BiMnVO5 (space group P-1), (100) surface | the study of adsorption in HSE06+D4 (starting from r2SCAN's structures) | adsorption energy E<sub>ads</sub> of OH calculated using HSE06 with the D4 dispersion correction: 0.49 eV
KNbTeO<sub>6</sub> (space group P-31c, trigonal) | r2SCAN | net magnetic moment μ: 0.0 Bohr magnetons per atom